First-principles data

tetragonal Be₂Zn₃SSe₄ (I4̄m2) was studied in DFT (PBEsol), where its lowest zone-center optical phonon frequency (negative if imaginary) equals 56.66 cm⁻¹.

The (010) face of monoclinic In₅N₂AsSb₂ (Cm) (4.0 Å film) was studied in DFT (PBEsol), where its ionization potential equals 5.10 eV.

Within HISS, the (101̄0) face of trigonal Pt₃Cu₂ (P3̄m1) (7.0 Å film) (remark: doubtful: it includes the strain energy of another functional's geometry) is found to have a surface formation energy of 2.21 J/m².

Within DFT (r2SCAN), the point defect Sn_{Al} (next to 6 Al and 6 Cu) in rhombohedral NiCu₂Al₂ (R3m) (1 in 14) (remark: doubtful) is found to have a substitution energy of 1.46 eV.

The neutral point defect Al_{Pd} (site 3 of 4) in tetragonal Zr₂Pd₉Al (P4/mmm) (24-atom cell, from the pure elements) was studied in r2SCAN+SOC (remark: doubtful: it includes the strain energy of another functional's geometry), where its formation energy equals 1.04 eV.

Mo6Ni7 (R-3m) was studied in hybrid DFT (HSE06) (remark: doubtful: it includes the strain energy of another functional's geometry), where its formation energy from the elements equals 0.17 eV atom⁻¹.

hexagonal Ta₂PtAl₃ (P6₃/mmc) was studied in DFT (PBEsol), where its formation energy from the elements equals -0.62 eV atom⁻¹.

The neutral point defect Ge_{Co} in tetragonal CoNbGe₂ (P4/nmm) (32-atom cell, from the pure elements) was studied in DFT (r2SCAN), where its formation energy equals 1.09 eV.

The (11-20) surface of TaVCrC2 (R3m) (8.9 Å film) was studied in PET-OMat-S (machine-learned potential), where its surface formation energy equals 2.94 J/m².

The neutral point defect Vac_{S} (next to 1 Al, 1 Ga and 1 In) in monoclinic InGa₂AlS₆ (C2/c) (40-atom cell, from the pure elements) was studied in r2SCAN+D3(BJ)-ATM, where its formation energy equals 2.46 eV.

The (100) surface of Ti4TaN4 (I4/m) (13.3 Å film) was studied in WC (remark: doubtful: it includes the strain energy of another functional's geometry), where its surface formation energy equals 2.65 J/m².

The point defect Ga_{Si} in monoclinic ZrFe₁₀Si₂ (C2/m) (1 in 4) was studied in DFT (PBEsol), where its a-axis lattice constant equals 9.370 Å, its length of lattice vector b equals 8.118 Å, its length of lattice vector c equals 4.639 Å, its average distance from the dopant site to its 10 nearest neighbors equals 2.484 Å and its relative change in volume per atom equals 1.333 %.

The neutral point defect Vac_{O} (2-fold site) in rhombohedral CaGa₂As₂O₇ (R32) (36-atom cell) was studied in DFT (LDA), where its calculated largest energy gap near the Fermi level equals 3.740 eV and its calculated HOMO-LUMO gap equals 3.740 eV.

monoclinic Ag₂Zn₃Ga₂ (C2/m) was studied in DFT (r2SCAN), where its density of states within about 0.2 eV of the Fermi energy equals 0.274 states/eV per atom.

Within r2SCAN+rVV10, the (001) face of orthorhombic MoCoNi₂ (Cmcm) (4.1 Å film) is found to have a density of states within about 0.2 eV of the Fermi energy of 0.665 states/eV per atom.

Mn substituting for Ge in HfGeO4 (I41/a) (1 in 4) was studied in DFT (r2SCAN), where its substitution energy equals 0.58 eV.

Within DFT (r2SCAN), Fe3Co2Pt (P-3m1) is found to have a density of states within about 0.2 eV of the Fermi energy of 0.906 states/eV per atom, a spin polarization near the Fermi level of -69.60 %, an isotropic shear modulus μ (Hill approximation) of 64.40 GPa, a Young's modulus (Voigt–Reuss–Hill average) of 174.2 GPa, a C11 of 311.5 GPa and a C12 of 130.9 GPa.

orthorhombic La₃Pt₄Zn₂Cd₂ (Imm2) was studied in BEEF-vdW (remark: doubtful: it includes the strain energy of another functional's geometry), where its mixing energy relative to La₃Pt₄Zn₄ and La₃Pt₄Cd₄ in the Immm structure equals 11.92 meV/atom.

Si substituting for Ru in B20 RuGe (P213) (1 in 16) was studied in DFT (r2SCAN), where its substitution energy equals 1.95 eV.

The (100) face of orthorhombic NbPtPd₄ (Cmmm) (7.8 Å film) was studied in DFT (r2SCAN), where its density of states within about 0.2 eV of the Fermi energy equals 0.628 states/eV per atom.

Within vdW-DF2, the (001) surface of epsilon-Cu3Sn (Pmmn) (14.3 Å film) is found to have a density of states within about 0.2 eV of the Fermi energy of 0.366 states/eV per atom.

A neutral P vacancy (next to 3 Al and 1 In) in InAl5P6 (C222) (24-atom cell, from the pure elements) was studied in DFT (LDA) (remark: doubtful: it includes the strain energy of another functional's geometry), where its formation energy equals 3.73 eV.

The (001) face of tetragonal TiNi₄P₂ (P4₂/mnm) (7.0 Å film) was studied in hybrid DFT (HSE06), where its calculated bandgap energy equals 0.00 eV.

The neutral point defect Au_{Pt} in tetragonal PtAu (P4/nmm) (36-atom cell) was studied in hybrid DFT (HSE06), where its density of states within about 0.4 eV of the Fermi energy equals 0.500 states/eV per atom.